DFT results

H2SO5 oxidation of the Ge–Ge linkage of GeH(OH)2-GeH3 (a molecular model of germanium) in water, nonconcerted oxidation, 3 additional explicit H₂O, 1 M preformed etchant complex by ωB97M-V/C-PCM//B3LYP-D4 (remark: this method missed its lab check; probably too high, as this functional overestimates saddles with a long O-O bond) -> Gibbs energy of the third transition state relative to the separated reactants (2 Ge-O bonds form, Ge-Ge breaks and O-O breaks, 25 °C) 110.4 kJ/mol
the aqueous cleavage of the Si-P bond of SiH2(OH)-PH2 (a cluster model of phosphorus-doped silicon) by F⁻ with NH4⁺, 3 further explicit waters, etchant at 1 mol/L, its parts already together, associative path by ωB97M-V/C-PCM//B3LYP-D4 (remark: this method missed its lab check; in ωB97M-V/SMD it lies below a neighboring minimum, so is no barrier from that side) -> G_rel of the 3rd TS (H transfer, T = 25 °C, zero at separated reactants) 18.9 kJ mol⁻¹
splitting of the Ge-Ge bond by HF under aqueous conditions in the Ge(GeH3)(OH)2-GeH3 cluster representing germanium, plus 6 explicit H2O, etchant conc. 1 M, proceeding associatively by LC-ωPBE-D3(BJ)/SMD//B3LYP-D4 (remark: this method missed its lab check; in ωB97M-V/SMD it lies below a neighboring minimum, so is no barrier from that side) -> G_rel of the 3rd TS (H transfer, T = 25 °C, zero at separated reactants) 128.3 kJ mol⁻¹
aqueous cleavage of the Si-O bond of Si(OH)3-OB(OH)3⁻ (a cluster model of borosilicate glass) by HF2⁻ with NH4⁺, explicit solvation by 3 extra waters, 1 molar etchant in preassociated form, associative channel by r2SCAN-D4/SMD//B3LYP-D4 (remark: this method missed its lab check; in ωB97M-V/SMD it lies below a neighboring minimum, so is no barrier from that side) -> TS3 free energy vs. free reactants (Si-O bond rupture, 25 °C) 6.5 kJ mol⁻¹